We ran HSE06 (partly with r2SCAN force constants) + T-matrix and Boltzmann transport on interstitial N in wurtzite ZnO (P63mc) (charge +1, 2 unpaired electrons, no free-carrier scattering, 1e20 defects/cm³, averaged over directions) (remark: the same calculation in r2SCAN missed its lab check on dopants that give free carriers; the defect's scattering is probably a little low; leaves out scattering by the defect's spin or reorientation; from a small supercell, whose images affect the defect strongly) and found that its lattice thermal conductivity at 300 K (free paths limited by boundaries to 20 nm) is 9.15 W/(m K), its lattice thermal conductivity at 300 K (free paths limited by boundaries to 100 nm) is 16.9 W/(m K) and its lattice thermal conductivity at 300 K (free paths limited by boundaries to 1000 nm) is 28.2 W/(m K).

We ran optB88-vdW on rev-vdW-DF2 geometries on an ordered monolayer of the thiol C8H18S (R-SH → RS* + H*, R = octyl, H* on a surface anion) on pristine m-ZrO2(001) (3.73 × 10¹⁴ molecules/cm², 1 per cell) (remark: not checked against measurements; the surface may rebuild to a lower form) and found that its reaction energy per molecule (from the uncoated surface and the gas, negative if favourable) is -2.32 eV.

When the Ca_Ga-Mn_Ga associate in wurtzite GaN (charge +1, spin 1, about Cs symmetry, nucleus: Mn with 4 N at 1.73 to 1.83 Å, part of the defect and with the most spin) is calculated with DFT-HSE06 (remark: transition-metal guests' couplings missed their lab check; the orbital term is left out, and may be large), the principal ⁵⁵Mn hyperfine value (smallest in size) is -41.2 MHz, the principal ⁵⁵Mn hyperfine value (middle in size) is -71.4 MHz, the principal ⁵⁵Mn hyperfine value (largest in size) is -101 MHz and the core-polarization part of the isotropic ⁵⁵Mn hyperfine coupling is -264 MHz.

We ran r2SCAN molecular dynamics on the recoil ejection of S from the surface of (110)-oriented copper with 5.6 × 10¹⁴ sulfur atoms/cm² added to its bare surface (T = 0 K, cell area A = 0.72 nm², outward recoil ⊥ surface, outermost S bound to 5 substrate Cu atoms) (remark: this method missed its lab check on differences between elements' cohesive energies) and found that its threshold recoil energy is 5.20 eV and its ratio of the threshold recoil energy to the frozen-atom removal energy is 1.04.

We ran PW6B95-D3(BJ)//ωB97X-D3(BJ) on the gas-phase reaction Mo(N(CH3)2)4 + C6H5OH → Mo(OC6H5)(N(CH3)2)3 + HN(CH3)2 (second reactant: a molecular model of a phenolic hydroxyl; surface modeled: an oxidised carbon mask, or a resist) (remark: not checked against measurements) and found that its reaction enthalpy at 298 K is -29.4 kJ/mol.

When a free-standing (-111) film of 8 cation layers cut from monoclinic (P21/c) Hf0.5Zr0.5O2 (Hf and Zr in alternate planes, with 4 × (O replaced by 2 F) on each face per 44 Å² cell) is calculated with r2SCAN+rVV10 (remark: not checked against measurements; the k-mesh can miss a band edge), the electron affinity (from the bulk band edge, mean of both faces) is 5.33 eV.

We ran HISS on the S_Ge-V_Ge associate in diamond-cubic Ge (No. 227) (spin-polarized, total moment 1 μB at charge state -1 and 0 μB at charge state -2) (remark: such barriers missed their lab check, and real ones can be far lower) and found that its classical capture barrier from the configuration-coordinate curves (electron capture at charge -1) is 0.08 eV, its Marcus capture barrier (electron capture at charge -1) is 0.13 eV and its Marcus capture barrier (hole capture at charge -2) is 0.52 eV.

We ran TASK on N_O near the a-Al2O3/a-In3GaZn2O8 interface (a-Al2O3 side, 0.2 Å from interface 1, site with 3 Al nearest neighbors) (remark: one site in one model; not converged with the cell's size; the same calculation in HSE06 missed its lab check) and found that its effective correlation energy U (charge +1) is 0.23 eV.